gaseous CH3CF2, name: 1,1-difluoroethyl radical by B2GP-PLYP-D3(BJ)//ωB97X-D3(BJ) → adiabatic IE 7.75 eV, adiabatic electron affinity (EA_a) 0.60 eV
gaseous SiHF2, name: difluorosilyl radical by ωB97M-V//ωB97X-D3(BJ) → adiabatic IE 8.27 eV, adiabatic electron affinity (EA_a) 1.82 eV
gaseous CFCl3, name: trichlorofluoromethane by ωB97M-V//ωB97X-D3(BJ) (remark: not checked against measurements) → IE_ad (cation made up of loosely associated fragments) 11.15 eV, EA_ad (anion greatly elongated) 0.82 eV, vertical detachment energy (VDE) of the highly stretched anion 2.95 eV
gaseous CF3CHCF3 by ωB97M-V//ωB97X-D3(BJ) (remark: not checked against measurements) → adiabatic IP (cation undergoes rearrangement) 9.27 eV
gaseous Ta(NMe2)2, name: bis(dimethylamido)tantalum by PBE0-D3(BJ)//ωB97X-D3(BJ) (remark: not checked against measurements; a ground state's spin is unsure) → adiabatic IE 5.59 eV
gaseous HOB(OH)B(O)OH by ωB97M-V//ωB97X-D3(BJ) (remark: not checked against measurements) → adiabatic IP (cation undergoes rearrangement) 4.85 eV
gaseous CHClBr, name: bromochloromethyl radical by ωB97M-V//ωB97X-D3(BJ) → adiabatic IE 8.12 eV
gaseous Mo(NMe2)3, name: tris(dimethylamido)molybdenum by r2SCAN-D4//ωB97X-D3(BJ) (remark: not checked against measurements; a ground state's spin is unsure) → adiabatic IE 5.46 eV
gaseous CrO, name: chromium monoxide by PBE0-D3(BJ)//ωB97X-D3(BJ) → adiabatic IE 8.23 eV
gaseous ReMe, name: methylrhenium by B2GP-PLYP-D3(BJ)//ωB97X-D3(BJ) (remark: not checked against measurements) → adiabatic IE 7.15 eV, electron affinity at the fixed neutral geometry 0.35 eV, adiabatic electron affinity (EA_a) 0.46 eV, anion vertical electron detachment energy (VEDE) 0.65 eV
gaseous SiF3O, name: trifluorosiloxy radical by ωB97M-V//ωB97X-D3(BJ) → adiabatic IE 12.63 eV
gaseous SF2Br, name: bromodifluorosulfur by CCSD(T)//ωB97X-D3(BJ) → adiabatic IE 7.97 eV
gaseous BH2F, name: fluoroborane by r2SCAN-D4//ωB97X-D3(BJ) → adiabatic IE 11.57 eV
gaseous Rh(C2H4)(CO), name: carbonyl(ethylene)rhodium by r2SCAN-D4//ωB97X-D3(BJ) (remark: not checked against measurements; a ground state's spin is unsure) → adiabatic IE 7.30 eV
gaseous Cu(OH)(Me-amd), name: (N,N'-dimethylacetamidinato)(hydroxo)copper by PBE0-D3(BJ)//ωB97X-D3(BJ) (remark: not checked against measurements; a ground state's spin is unsure) → adiabatic IE 7.36 eV
gaseous Si2H6, name: disilane by r2SCAN-D4//ωB97X-D3(BJ) → adiabatic IE 9.43 eV